First-principles data

Q: What does DFT (PBEsol) give for Sn2PbSi (C2)?
A: The computed band-gap energy is 0.00 eV.

Task: estimate the HSE06 hybrid DFT result for Sr2Zn4AlGaGe2 (Amm2).
Answer: computed band-gap energy 0.00 eV

Task: estimate the mTASK result for Rb$_{2}$AuAgSe$_{2}$ (#12).
Answer: computed band-gap energy 2.98 eV

Q: What does HSE12 give for B$_{4}$P$_{2}$AsSb (#38) (under 10 GPa pressure)?
A: The computed band-gap energy is 1.43 eV.

Q: What does PBE0 give for CaS$_{3}$ (#41) (under biaxial strain of -0.75% in the (001) plane)?
A: The computed band-gap energy is 2.60 eV.

Q: What does HSE06 hybrid DFT give for Ba2MgS2Br2 (I4/mmm) (+1% biaxial strain in the (100) plane)?
A: The computed band-gap energy is 3.37 eV.

Q: What does DD-r2SCANH give for Cu2Al2SeSTe2 (C2, monoclinic)?
A: The computed band-gap energy is 1.98 eV.

Task: estimate the HSE06 hybrid DFT result for HfRh6Ga (P4/mmm).
Answer: computed band-gap energy 0.00 eV